Computed values

Task: estimate the r2SCAN ΔSCF on r2SCAN+rVV10 geometries result for a surface Ti atom (bonded to 5 Si, and to O of the adsorbate; level with the adsorbate-free surface's top heavy atom) beside reacted O2 (split into 2 × O (on Si and Ti)) on bare C54-TiSi2(001) (coverage 0.64 per nm²) (remark: its lab check passed, but had no case like this; the thin slab distorts; the surface is metastable, as it has a lower form; its calibration, in a metal, may not carry over; other products may be lower).
Answer: core-level Ti 2p3/2 binding energy (from the Fermi level, calibrated to one measured line) 454.34 eV

Q: What does RPBE ΔSCF on r2SCAN+rVV10 geometries give for a surface Ti atom (bonded to 5 N, and to F of the adsorbate; 0.1 Å above the adsorbate-free surface's top heavy atom; one of 2 alike) beside reacted F2 (split into 2 × F (on Ti)) on clean TiN(100) surface (surface coverage 0.86 nm⁻²) (remark: its lab check passed, but had no case like this; its calibration, in a metal, may not carry over; other products may be lower)?
A: The core-level Ti 2p3/2 binding energy (from the Fermi level, calibrated to one measured line) is 455.55 eV.

Task: estimate the r2SCAN ΔSCF on r2SCAN+rVV10 geometries result for a surface Ti atom (bonded to 5 O, and to F of the adsorbate; 0.7 Å below the adsorbate-free surface's top heavy atom; one of 2 alike) beside reacted MoF6 (split into F5Mo (on O and Ti) and F (on Ti)) on clean anatase TiO2(101) (surface coverage 0.86 nm⁻²) (remark: its lab check passed, but had no case like this; its calibration, in a metal, may not carry over; other products may be lower; less sure for a transition metal in a compound).
Answer: core-level Ti 2p3/2 binding energy (from the vacuum level of the adsorbate-free surface, calibrated to one measured line) 463.37 eV

Task: estimate the LAK ΔSCF on r2SCAN geometries result for a Ti atom (bonded to 5 N at 1.97 to 2.14 Å; 2.3 Å from the defect's centre; in the electrode's outer plane) at an O vacancy (2.1 Å into the amorphous HfO2 from the electrode's outer plane) in a stack of a-HfO2 between two TiN(001) contacts (5.2 extra O/nm²) (remark: atoms' shifts narrowly missed their lab check; one small model of the interface; the stack has a lower, rebuilt form; includes a wider rearrangement of the stack; atoms move off their sites).
Answer: core-level Ti 2p3/2 binding energy (from the Fermi level, calibrated to one measured line) 455.34 eV and core-level Ti 2p binding-energy shift (relative to the mean line inside the electrode without the defect) 0.41 eV

Task: estimate the r2SCAN ΔSCF result for the mean line of the regular Ti atoms inside the electrode in a stack of TiN(001)/a-Al2O3/TiN(001) stack (remark: one small model of the interface; the stack has a lower, rebuilt form).
Answer: core-level Ti 2p3/2 binding energy (from the Fermi level, calibrated to one measured line) 455.18 eV

Task: estimate the r2SCAN ΔSCF result for a Ti atom (bonded to 2 C at 2.08 Å and 3 Al at 2.82 to 3.12 Å; 2.2 Å into the electrode from the electrode's outer plane) in a stack of Ti3AlC(001)/a-HfO2/Ti3AlC(001) stack (remark: atoms' shifts narrowly missed their lab check; one small model of the interface; the stack's own moments are left out).
Answer: core-level Ti 2p3/2 binding energy (from the Fermi level, calibrated to one measured line) 454.04 eV and core-level Ti 2p binding-energy shift (relative to the mean line inside the electrode) -0.19 eV

Q: What does RPBE ΔSCF on r2SCAN+rVV10 geometries give for a Ti atom (in C6H18N3Ti; bonded to 3 N, and to 3 Cu of the surface) of the adsorbed product of the step Ti(NMe2)4 → Ti(NMe2)3* + NMe2* on uncovered (111) face of copper (surface coverage 1.14 nm⁻²) (remark: its lab check passed, but had no case like this; its calibration, in a metal, may not carry over; the product may have lower forms; less sure for a transition metal in a compound)?
A: The core-level Ti 2p3/2 binding energy (from the Fermi level, calibrated to one measured line) is 455.19 eV.